β-Si3N4(0001) with 6.0 Si-H and 6.0 NH per nm², band of the antisymmetric Si-N stretch of NH bonded to two Si (mixed with the bend of SiH bonded to three N; bend of NH bonded to two Si; 9 modes per cell), 1.5 nm² per periodic cell; DFT (PBEsol); average length of the stretching bonds: 1.723 angstrom
OH-terminated α-cristobalite SiO$_2$(101) with 4.9 single Si-OH groups per nm², band of the Mo-C stretch of C bonded to Mo and O (the lower in wavenumber of 2 such; one mode per cell) at the reacting site after the step Mo(CO)6 → Mo(CO)5* + CO, 1.6 nm² per periodic cell; r2SCAN+rVV10 (remark: the product may have lower forms); average length of the stretching bonds: 2.037 angstrom; axial component of the bond's Cartesian interatomic force constant: 4.7 eV/Å²; assigned motion's contribution to the vibrational band: 67 %
otherwise hydrogen-terminated Si(110) surface, band of the Si-H stretch of SiH bonded to Ge and two Si (one mode per cell) at the reacting site before the step SiH4(g) → SiH3* + H* (at two bonded surface atoms (bare Ge and bare Ge)), 1.3 nm² per periodic cell; r2SCAN+rVV10; average length of the stretching bonds: 1.497 angstrom; axial component of the bond's Cartesian interatomic force constant: 15.6 eV/Å²
hydrogen-covered (100) face of Si$_{0.5}$Ge$_{0.5}$ (2×1 phase, one H bound to each dimer atom), band of the Ge-H stretch of GeH bonded to Ge and two Si (one mode per cell) at the reacting site after the step Si-H* + MoO2Cl2 → Si-MoO2Cl* + HCl, 1.2 nm² per periodic cell; DFT (PBEsol) (remark: one random arrangement of the alloy; the product may have lower forms); average length of the stretching bonds: 1.544 angstrom
clean Co(0001), band of the Co-S stretch of S bonded to C and three Co (mixed with the motion of the slab's own bonds; one mode per cell) at the reacting site after the step EtSH → SEt* + H* (EtSH dissociates at a bond to H), 0.8 nm² per periodic cell; rev-vdW-DF2 (remark: the product may have lower forms); average length of the stretching bonds: 2.164 angstrom
hydroxylated α-Al$_2$O$_3$(0001) (15.3 bridging OH/nm²), band of the O-H stretch of weakly hydrogen-bonded OH bonded to two Al (2 modes per cell) at the reacting site after the step O-H* + O-MoF5* → (O)2MoF4* + HF (earlier: MoF6 binds at O-H and loses F as HF), 1.4 nm² per periodic cell; rev-vdW-DF2 (remark: the product may have lower forms); average length of the stretching bonds: 0.973 angstrom
HfO$_2$(-111) (monoclinic, hydroxylated, terminal OH 2.3/nm², bridging OH 2.3/nm²), band of the symmetric C-H stretch of CH2 bonded to C and Zn (one mode per cell) at the reacting site after the step O-H* + ZnEt2 → O-ZnEt* + C2H6, 1.3 nm² per periodic cell; DFT (PBEsol) (remark: the product may have lower forms); average length of the stretching bonds: 1.105 angstrom
H-covered In0.5Ga0.5P(001)-2×2, band of the symmetric P-H stretch of PH2 bonded to P (one mode per cell) at the reacting site after the step PH3(g) + H* → PH2* + H2(g) (at a surface P atom; with one H on each dimer), 1.3 nm² per periodic cell; rev-vdW-DF2 (remark: the product may have lower forms); average length of the stretching bonds: 1.434 angstrom
AlN(10-10) passivated with one NH$_2$ group on every outermost Al and one H atom on every outermost N, band of the antisymmetric C-H stretch of CH3 bonded to N (the higher in wavenumber of 2 such; 2 modes per cell) at the reacting site after the step N-H* + Hf(NEtMe)4 → N-Hf(NEtMe)3* + HNEtMe, 0.9 nm² per periodic cell; rev-vdW-DF2 (remark: the product may have lower forms); average length of the stretching bonds: 1.102 angstrom
clean Ru(0001), band of the symmetric Si-C stretch of CH3 bonded to Ru and Si (mixed with the skeletal bend at Ru bonded to C, 9 Ru and Si; one mode per cell) at the reacting site before the step Cl* + SiMe3* → SiMe3Cl (earlier: SiMe3Cl dissociates at its bond to Cl), 1.0 nm² per periodic cell; rev-vdW-DF2; average length of the stretching bonds: 1.933 angstrom
H-passivated 4H-SiC(0001) with one H per top-layer Si atom, band of the Hf-Cl stretch of Cl bonded to Hf (mixed with the motion of the slab's own bonds; 2 modes per cell) at the reacting site after the step Si-H* + HfCl4 → Si-HfCl3* + HCl, 1.0 nm² per periodic cell; DFT (PBEsol) (remark: the product may have lower forms); average length of the stretching bonds: 2.313 angstrom
(010) facet of beta-phase Ga$_2$O$_3$ hydroxylated to 5.8 terminal and 5.8 bridging OH sites per nm², band of the O-H stretch of OH bonded to Ga (4 modes per cell), 1.4 nm² per periodic cell; rev-vdW-DF2; average length of the stretching bonds: 0.973 angstrom
amorphous Ta$_2$O$_5$ surface carrying 4.7 × 10¹⁴ OH/cm², band of the O-H stretch of OH bonded to two Ta (the higher in wavenumber of 2 such; one mode per cell), 1.3 nm² per periodic cell; r2SCAN+rVV10 (remark: one small patch, and a learned potential made the glass); average length of the stretching bonds: 0.961 angstrom; axial component of the bond's Cartesian interatomic force constant: 49.7 eV/Å²